tetragonal SnO, nearest-neighbor H$_\text{i}$–K$_\text{Sn}$ pair, 0 charge state, slightly distorted from Cs to C1 symmetry by PBEsol at r²SCAN's lattice (remark: the structure may be metastable in r2SCAN) => length of the defect's H-O bond 0.998 angstrom
HfSiO4 [I41/amd], La on Hf's site next to interstitial H, charge 0, C1 symmetry by RPBE at r²SCAN's lattice => defect bond length d_H-O from a single-k-point calculation in the 96-site supercell 1.012 angstrom, r(H···O) (defect H to nearest acceptor it faces, 96-site cell, 1×1×1 k-mesh) 1.717 angstrom
anatase (TiO$_{2}$), nearest-neighbor H$_\text{i}$–Y$_\text{Ti}$ pair, 0 charge state, slightly distorted from Cs to C1 symmetry by PBEsol at r²SCAN's lattice => length of the defect's H-O bond 0.986 angstrom, H···O distance from the defect H atom to the nearest acceptor it points toward 2.042 angstrom
cubic Y$_{2}$O$_{3}$ [Ia$\bar{3}$, cubic], nearest-neighbor H$_\text{i}$–Ge$_\text{Y}$ pair, C1-symmetric defect with net charge 0 by DFT (r2SCAN) => length of the defect's H-O bond 1.003 angstrom, total spin magnetic moment 0 μB
HfO2 [Pca21], Y on Hf's site next to interstitial H, charge +1, C1 symmetry by DFT (r2SCAN) => length of the defect's H-O bond 0.972 angstrom, H···O distance from the defect H atom to the nearest acceptor it points toward 1.984 angstrom, total spin magnetic moment 1 μB
hexagonal La2O3 [P-3m1], Al on La's site next to interstitial H, charge +1, C1 but nearly Cs symmetry by HSE06 at r²SCAN's lattice => length of the defect's H-O bond 0.969 angstrom, H···O distance from the defect H atom to the nearest acceptor it points toward 2.201 angstrom, mean separation of the defect's aluminum atom from 4 neighbouring oxygen atoms 1.793 angstrom